Computed values

At the rSCAN level, SrCrF$_{6}$ (R$\bar{3}$m, rhombohedral) shows a magnetic moment per atom of 0.25 μB per atom. According to PET-OMat-S (machine-learned potential), BiV2F9 (P321) (remark: doubtful: it relaxed to a cell whose proportions differ from the given one's by over 8%) has an average volume per atom of 17.1 Å³/atom. At the r2SCAN level, Cu2ZnSiS2Te2 (C2) shows a lattice parameter a of 12.41 Å, a b of 5.605 Å, a length of lattice vector c of 5.573 Å, a crystallographic density D$_{x}$ of 5.119 g/cm^3, an average nearest-neighbor distance of 2.323 Å and a conventional unit cell angle β of 115.3 deg. According to HSE06, Ta$_{2}$Ni (I4/mmm, tetragonal) has a calculated bandgap energy of 0.00 eV. Measurements on Ta2Ni (C16, I4/mcm) find a band gap of 0 eV (a metal, no gap).